Formula & Case & Theory & Remark & log_10 K (25 °C) \\
\hline
the aqueous equilibrium [MoO3(OH)]⁻ + H4SiO4 ⇌ [MoO3(H3SiO4)]⁻ + H2O & ligand, in any protonation state: silicate & ωB97M-V/C-PCM//B3LYP-D4 with no outer waters & not checked against measurements, and ωB97M-V/SMD's mean absolute error on binding constants is 8.1 log units & 1.3 \\